non-crystalline Ga-Zn oxide of metal composition Ga:Zn = 1:5, Zn atom (neighbours O at 1.90, 1.93, 2.01 and 2.11 Å; nearest metal Zn at 2.87 Å; 5.01 Å from the defect) at an O vacancy (charge +1; the missing O was bonded to 1 Ga and 3 Zn; nearest metals Ga at 1.8 Å, Zn at 2.3 Å, Zn at 2.3 Å, Zn at 2.4 Å and Zn at 3.5 Å) by LAK on r²SCAN geometries (remark: a learned potential made the glass; this form is never the stable one in HSE06) → atomic s spin population ρs in the PAW sphere 0.003 electrons, p contribution to the atom's net spin in its projector augmented-wave (PAW) sphere 0.003 electrons, d-projected spin population within the atomic PAW sphere 0.002 electrons
amorphous 1:3:6 indium-gallium-zinc oxide, O atom (neighbours Zn at 1.90 Å (which has 4 O), Zn at 2.00 Å (3 O), Zn at 2.02 Å (5 O), In at 2.09 Å (6 O); 3.14 Å from the defect) at an O vacancy (charge +1; the missing O was bonded to 4 Zn; nearest metals Zn at 1.8 Å, Zn at 2.1 Å, Zn at 2.7 Å, Zn at 2.8 Å and Ga at 3.5 Å) by LAK on r²SCAN geometries (remark: a learned potential made the glass; this form is never the stable one in HSE06) → atomic s spin population ρs in the PAW sphere 0.005 electrons, p contribution to the atom's net spin in its projector augmented-wave (PAW) sphere 0.045 electrons
InGaZnO4 in the amorphous phase, In atom (neighbours O at 2.06, 2.12, 2.15, 2.19 and 2.38 Å; nearest metal Ga at 3.06 Å; 5.17 Å from the defect) at an O vacancy (charge +1; the missing O was bonded to 2 In, 1 Ga and 1 Zn; nearest metals In at 2.1 Å, In at 2.2 Å, Ga at 2.4 Å, Zn at 2.5 Å and In at 3.2 Å) by LAK on r²SCAN geometries (remark: a learned potential made the glass; this form is never the stable one in HSE06) → atomic s spin population ρs in the PAW sphere 0.002 electrons, p contribution to the atom's net spin in its projector augmented-wave (PAW) sphere 0.001 electrons, d-projected spin population within the atomic PAW sphere 0.000 electrons
non-crystalline In-Zn oxide of metal composition In:Zn = 1:1, In atom (neighbours O at 2.21, 2.27, 2.27, 2.29, 2.30, 2.33 and 2.34 Å; nearest metal Zn at 2.93 Å; 4.65 Å from the defect) at an O vacancy (charge +1; the missing O was bonded to 1 In and 3 Zn; nearest metals In at 1.7 Å, Zn at 2.2 Å, Zn at 2.4 Å, Zn at 2.9 Å and Zn at 3.3 Å) by LAK on r²SCAN geometries (remark: a learned potential made the glass; it may ionize in a larger cell; this form is never the stable one in HSE06) → atomic s spin population ρs in the PAW sphere 0.002 electrons, p contribution to the atom's net spin in its projector augmented-wave (PAW) sphere 0.000 electrons, d-projected spin population within the atomic PAW sphere 0.000 electrons
Ga2O3 in the amorphous phase, Ga atom (neighbours O at 1.86, 1.87, 1.88 and 1.89 Å; nearest metal Ga at 3.12 Å; 2.38 Å from the defect) at interstitial H (charge 0; as unbonded H; nearest metals Ga at 2.4 Å, Ga at 2.7 Å, Ga at 2.8 Å, Ga at 2.9 Å and Ga at 3.0 Å) by r²SCAN (remark: a learned potential made the glass; this form is never the stable one in HSE06) → atomic s spin population ρs in the PAW sphere -0.003 electrons, p contribution to the atom's net spin in its projector augmented-wave (PAW) sphere -0.002 electrons, d-projected spin population within the atomic PAW sphere 0.004 electrons
non-crystalline Ga-Zn oxide of metal composition Ga:Zn = 1:1, Ga atom (neighbours O at 1.83, 1.83 and 1.86 Å; nearest metal Ga at 2.83 Å; 4.89 Å from the defect) with the most spin in its sphere at an O vacancy holding one H (charge 0; as H on metal; the missing O was bonded to 2 Ga and 1 Zn; nearest metals Zn at 1.9 Å, Ga at 1.9 Å, Ga at 2.3 Å, Zn at 3.3 Å and Ga at 3.3 Å) by r²SCAN (remark: a learned potential made the glass; this form is never the stable one in HSE06) → atomic s spin population ρs in the PAW sphere 0.054 electrons, p contribution to the atom's net spin in its projector augmented-wave (PAW) sphere 0.091 electrons, d-projected spin population within the atomic PAW sphere 0.012 electrons
amorphous In-Ga-Zn oxide (In:Ga:Zn = 1:1:2), O atom (neighbours Zn at 1.86 Å (which has 3 O), Ga at 1.87 Å (4 O), In at 2.27 Å (6 O); 3.2 Å from the defect) at an O vacancy (charge +1; the missing O was bonded to 1 In, 1 Ga and 2 Zn; nearest metals In at 1.8 Å, Zn at 2.4 Å, Zn at 2.4 Å, Ga at 2.7 Å and Zn at 3.4 Å) by HSE06 on r²SCAN geometries (remark: a learned potential made the glass; this form is never the stable one in HSE06) → atomic s spin population ρs in the PAW sphere 0.002 electrons, p contribution to the atom's net spin in its projector augmented-wave (PAW) sphere 0.053 electrons
non-crystalline Ga-Zn oxide of metal composition Ga:Zn = 2:1, Ga atom (neighbours O at 1.80, 1.82 and 1.86 Å; nearest metal Zn at 2.97 Å; 1.78 Å from the defect) at an O vacancy (charge +1; the missing O was bonded to 2 Ga and 1 Zn; nearest metals Ga at 1.7 Å, Ga at 1.8 Å, Zn at 2.2 Å, Zn at 3.0 Å and Ga at 3.0 Å) by r²SCAN (remark: a learned potential made the glass; this form is never the stable one in HSE06) → atomic s spin population ρs in the PAW sphere 0.022 electrons, p contribution to the atom's net spin in its projector augmented-wave (PAW) sphere 0.032 electrons, d-projected spin population within the atomic PAW sphere 0.013 electrons
In2O3 in the amorphous phase, O atom (neighbours In at 2.20 Å (which has 5 O), In at 2.21 Å (4 O), In at 2.24 Å (5 O), In at 2.27 Å (5 O); 2.66 Å from the defect) at an O vacancy (charge +1; the missing O was bonded to 4 In; nearest metals In at 2.0 Å, In at 2.3 Å, In at 2.4 Å, In at 2.8 Å and In at 4.0 Å) by LAK on r²SCAN geometries (remark: a learned potential made the glass; it may ionize in a larger cell; this form is never the stable one in HSE06) → atomic s spin population ρs in the PAW sphere 0.008 electrons, p contribution to the atom's net spin in its projector augmented-wave (PAW) sphere 0.055 electrons
amorphous In-Ga-Zn oxide (In:Ga:Zn = 1:3:2), Ga atom (neighbours O at 1.87, 1.88 and 1.89 Å; nearest metal Zn at 2.69 Å; 1.77 Å from the defect) with the most spin in its sphere at an O vacancy (charge +1; the missing O was bonded to 2 Ga and 2 Zn; nearest metals Zn at 1.4 Å, Ga at 1.8 Å, Zn at 2.3 Å, Ga at 2.3 Å and Ga at 3.4 Å) by HSE06 on r²SCAN geometries (remark: a learned potential made the glass; this form is never the stable one in HSE06) → atomic s spin population ρs in the PAW sphere 0.123 electrons, p contribution to the atom's net spin in its projector augmented-wave (PAW) sphere 0.117 electrons, d-projected spin population within the atomic PAW sphere 0.009 electrons
amorphous 2:1:2 indium-gallium-zinc oxide, O atom (neighbours Zn at 1.99 Å (which has 4 O), Zn at 1.99 Å (4 O), In at 2.16 Å (5 O), In at 2.26 Å (6 O); 2.7 Å from the defect) at interstitial H (charge 0; as H on metal; nearest metals Zn at 1.7 Å, In at 2.0 Å, Zn at 3.1 Å, In at 3.2 Å and Ga at 3.3 Å) by r²SCAN (remark: a learned potential made the glass; the structure isn't a minimum in HSE06; this form is never the stable one in HSE06) → atomic s spin population ρs in the PAW sphere 0.003 electrons, p contribution to the atom's net spin in its projector augmented-wave (PAW) sphere 0.073 electrons
non-crystalline In-Zn oxide of metal composition In:Zn = 1:2, O atom (neighbours Zn at 1.90 Å (which has 4 O), In at 2.06 Å (5 O), In at 2.10 Å (5 O); H at 2.24 Å; 2.24 Å from the defect) at interstitial H (charge 0; as H on metal; nearest metals Zn at 2.2 Å, In at 2.5 Å, In at 2.6 Å, In at 2.9 Å and Zn at 3.0 Å) by LAK on r²SCAN geometries (remark: a learned potential made the glass; the structure isn't a minimum in HSE06; this form is never the stable one in HSE06) → atomic s spin population ρs in the PAW sphere 0.007 electrons, p contribution to the atom's net spin in its projector augmented-wave (PAW) sphere 0.080 electrons
non-crystalline In-Ga oxide of metal composition In:Ga = 3:1, O atom (neighbours In at 2.04 Å (which has 4 O), In at 2.12 Å (5 O), In at 2.22 Å (6 O); 2.57 Å from the defect) at an O vacancy (charge +1; the missing O was bonded to 3 In and 1 Ga; nearest metals Ga at 1.9 Å, In at 2.1 Å, In at 2.4 Å, In at 2.5 Å and In at 3.7 Å) by LAK on r²SCAN geometries (remark: a learned potential made the glass; this form is never the stable one in HSE06) → atomic s spin population ρs in the PAW sphere 0.006 electrons, p contribution to the atom's net spin in its projector augmented-wave (PAW) sphere 0.068 electrons
non-crystalline Ga-Zn oxide of metal composition Ga:Zn = 5:1, H atom (neighbours Ga at 1.67 Å (which has 3 O), Ga at 1.88 Å (3 O); nearest O at 2.71 and 2.72 Å) at an O vacancy holding one H (charge 0; as H on metal; the missing O was bonded to 3 Ga; nearest metals Ga at 1.8 Å, Ga at 1.9 Å, Ga at 2.8 Å, Ga at 2.9 Å and Zn at 3.4 Å) by r²SCAN (remark: a learned potential made the glass; the structure isn't a minimum in HSE06; this form is never the stable one in HSE06) → atomic s spin population ρs in the PAW sphere 0.022 electrons
amorphous 3:2:1 indium-gallium-zinc oxide, O atom (neighbours Ga at 1.88 Å (which has 4 O), Ga at 1.91 Å (4 O), In at 2.13 Å (4 O); 3.24 Å from the defect) at an O vacancy (charge +1; the missing O was bonded to 3 In and 1 Ga; nearest metals In at 1.6 Å, Ga at 2.0 Å, In at 2.5 Å, In at 2.7 Å and Zn at 3.3 Å) by LAK on r²SCAN geometries (remark: a learned potential made the glass; it may ionize in a larger cell; this form is never the stable one in HSE06) → atomic s spin population ρs in the PAW sphere 0.006 electrons, p contribution to the atom's net spin in its projector augmented-wave (PAW) sphere 0.019 electrons
amorphous 3:1:2 indium-gallium-zinc oxide, Zn atom (neighbours O at 1.92, 1.97, 2.00 and 2.05 Å; H at 1.73 Å; nearest metal In at 2.93 Å; 1.73 Å from the defect) at interstitial H (charge 0; as H on metal; nearest metals Zn at 1.7 Å, In at 1.9 Å, In at 2.8 Å, Zn at 2.9 Å and Zn at 3.0 Å) by LAK on r²SCAN geometries (remark: a learned potential made the glass; the structure isn't a minimum in HSE06; this form is never the stable one in HSE06) → atomic s spin population ρs in the PAW sphere -0.012 electrons, p contribution to the atom's net spin in its projector augmented-wave (PAW) sphere -0.010 electrons, d-projected spin population within the atomic PAW sphere 0.092 electrons
non-crystalline In-Ga oxide of metal composition In:Ga = 1:1, Ga atom (neighbours O at 1.83, 1.84, 1.86 and 1.88 Å; nearest metal In at 2.99 Å; 5.71 Å from the defect) at interstitial H (charge 0; as a hydroxyl; nearest metals Ga at 2.4 Å, Ga at 2.6 Å, In at 2.7 Å, In at 2.8 Å and Ga at 2.8 Å) by HSE06 on r²SCAN geometries (remark: a learned potential made the glass; this form is never the stable one in HSE06) → atomic s spin population ρs in the PAW sphere 0.002 electrons, p contribution to the atom's net spin in its projector augmented-wave (PAW) sphere 0.003 electrons, d-projected spin population within the atomic PAW sphere 0.001 electrons
amorphous In-Ga-Zn oxide (In:Ga:Zn = 1:4:1), H atom (neighbours Zn at 1.70 Å (which has 3 O), In at 2.04 Å (4 O); nearest O at 2.66 and 2.71 Å) at an O vacancy holding one H (charge 0; as H on metal; the missing O was bonded to 1 In, 1 Ga and 1 Zn; nearest metals Ga at 1.7 Å, In at 1.8 Å, Zn at 2.1 Å, Ga at 3.5 Å and Zn at 3.6 Å) by LAK on r²SCAN geometries (remark: a learned potential made the glass; it may ionize in a larger cell; this form is never the stable one in HSE06) → atomic s spin population ρs in the PAW sphere 0.071 electrons
amorphous 4:2:3 indium-gallium-zinc oxide, Ga atom (neighbours O at 1.82, 1.87 and 1.94 Å; nearest metal Zn at 2.88 Å; 1.89 Å from the defect) with the most spin in its sphere at an O vacancy (charge +1; the missing O was bonded to 1 In, 1 Ga and 1 Zn; nearest metals Ga at 1.9 Å, Zn at 2.3 Å, In at 2.6 Å, Zn at 3.0 Å and In at 3.5 Å) by LAK on r²SCAN geometries (remark: a learned potential made the glass; it may ionize in a larger cell; this form is never the stable one in HSE06) → atomic s spin population ρs in the PAW sphere 0.149 electrons, p contribution to the atom's net spin in its projector augmented-wave (PAW) sphere 0.125 electrons, d-projected spin population within the atomic PAW sphere -0.002 electrons
amorphous 5:1:6 indium-gallium-zinc oxide, Zn atom (neighbours O at 1.92, 1.98, 1.98 and 2.00 Å; H at 1.70 Å; nearest metal Zn at 2.83 Å; 1.7 Å from the defect) at interstitial H (charge 0; as H on metal; nearest metals Zn at 1.7 Å, In at 2.3 Å, In at 2.5 Å, In at 3.1 Å and Zn at 3.2 Å) by LAK on r²SCAN geometries (remark: a learned potential made the glass; the structure isn't a minimum in HSE06; this form is never the stable one in HSE06) → atomic s spin population ρs in the PAW sphere -0.014 electrons, p contribution to the atom's net spin in its projector augmented-wave (PAW) sphere -0.009 electrons, d-projected spin population within the atomic PAW sphere 0.110 electrons
non-crystalline Ga-Zn oxide of metal composition Ga:Zn = 1:2, Zn atom (neighbours O at 1.92, 1.95, 2.00 and 2.12 Å; nearest metal Zn at 2.77 Å; 5.04 Å from the defect) at an O vacancy (charge +1; the missing O was bonded to 1 Ga and 3 Zn; nearest metals Ga at 2.0 Å, Zn at 2.1 Å, Zn at 2.3 Å, Zn at 2.4 Å and Zn at 3.5 Å) by r²SCAN (remark: a learned potential made the glass; this form is never the stable one in HSE06) → atomic s spin population ρs in the PAW sphere 0.004 electrons, p contribution to the atom's net spin in its projector augmented-wave (PAW) sphere 0.003 electrons, d-projected spin population within the atomic PAW sphere 0.001 electrons
amorphous In-Ga-Zn oxide (In:Ga:Zn = 2:1:3), O atom (neighbours Zn at 1.96 Å (which has 4 O), In at 2.06 Å (5 O), In at 2.20 Å (6 O), In at 2.23 Å (4 O); 2.74 Å from the defect) at an O vacancy (charge +1; the missing O was bonded to 2 In and 2 Zn; nearest metals Zn at 2.0 Å, In at 2.0 Å, In at 2.4 Å, Zn at 2.8 Å and In at 3.4 Å) by HSE06 on r²SCAN geometries (remark: a learned potential made the glass; it may ionize in a larger cell; this form is never the stable one in HSE06) → atomic s spin population ρs in the PAW sphere 0.007 electrons, p contribution to the atom's net spin in its projector augmented-wave (PAW) sphere 0.052 electrons
amorphous In-Ga oxide (In:Ga = 1:5), Ga atom (neighbours O at 1.81, 1.85, 1.85 and 1.87 Å; nearest metal Ga at 3.03 Å; 4.96 Å from the defect) at an O vacancy holding one H (charge 0; as H on metal; the missing O was bonded to 1 In and 3 Ga; nearest metals Ga at 1.9 Å, Ga at 2.1 Å, In at 2.3 Å, Ga at 2.3 Å and In at 3.5 Å) by HSE06 on r²SCAN geometries (remark: a learned potential made the glass; it may ionize in a larger cell; this form is never the stable one in HSE06) → atomic s spin population ρs in the PAW sphere 0.006 electrons, p contribution to the atom's net spin in its projector augmented-wave (PAW) sphere 0.006 electrons, d-projected spin population within the atomic PAW sphere 0.001 electrons
amorphous 2:1:1 indium-gallium-zinc oxide, In atom (neighbours O at 2.01, 2.07, 2.12, 2.25 and 2.29 Å; nearest metal Zn at 3.10 Å; 1.98 Å from the defect) at an O vacancy (charge +1; the missing O was bonded to 3 In and 1 Ga; nearest metals In at 1.9 Å, In at 2.0 Å, Ga at 2.4 Å, In at 2.8 Å and Zn at 3.3 Å) by LAK on r²SCAN geometries (remark: a learned potential made the glass; it may ionize in a larger cell; this form is never the stable one in HSE06) → atomic s spin population ρs in the PAW sphere 0.007 electrons, p contribution to the atom's net spin in its projector augmented-wave (PAW) sphere 0.012 electrons, d-projected spin population within the atomic PAW sphere 0.008 electrons